Simulation summary

crystal & space group & method & result & experimental value \\
\hline
Zr2MnFe3 & R-3m & DFT-r2SCAN & heat of formation -0.19 eV per atom & - \\
Y4SbTeSe2 & P2/m & r²SCAN+rVV10 & absorptive part ε2 of the interband dielectric function averaged from 800 to 2500 nm 17 & - \\
alpha-cristobalite-type beryllium difluoride & - & r²SCAN shifted to the HSE06 gap & refractive index extrapolated to infinite wavelength 1.31; high-frequency dielectric constant ε∞ 1.71; refractive index at a wavelength of 589 nm 1.31; long-wavelength Δn 0.001; refractive-index anisotropy at 589 nm 0.001; Abbe no. 150 & BeF2 (phase not stated): refractive index = 1.33 (at 590 nm) \\
CuMn5Br12 & C2/m & r²SCAN+U+rVV10 & energy above the hull (EAH) 14 meV atom⁻¹; calculated density 4.54 g/cc & - \\
Cr3NbS8 & R-3m & DFT-r2SCAN & heat of formation -0.86 eV per atom & - \\
K3Ac2BiSe6 & C2/m & r²SCAN+rVV10 shifted to the HSE06 gap & direct absorption onset at α = 1 μm⁻¹ 3.63 eV; calculated optical absorption onset relative to Eg 0.09 eV; direct absorption onset at α = 10 μm⁻¹ 3.69 eV; direct optical absorption coefficient α at λ = 589 nm 0.00 per μm; theoretical maximum power conversion efficiency of a 0.5 μm thick solar cell from direct absorption 0.8 % & - \\
zirconium(IV) chloride (ZrCl4) & P2/c & r²SCAN+rVV10 & shear modulus 7.9 GPa; Young's modulus 19.8 GPa; Poisson's ratio ν 0.25; calculated density 2.85 g/cc; bulk modulus 12.7 GPa; universal elastic anisotropy index 1.4 & density = 2.8 g/cm³ (298 K) \\
Nd3FeGaS7 & P63 & DFT-r2SCAN & Nd 5d orbital occupancy per atom 1.8; Fe 3d orbital occupancy per atom 6.4; barycentre of the filled part of the Fe 3d band referenced to the valence band edge Ev -3.24 eV; Ga 4s orbital occupancy per atom 0.9; barycentre of the filled part of the Ga 4s band referenced to the valence band edge Ev -8.59 eV; Ga 4p orbital occupancy per atom 1.7 & - \\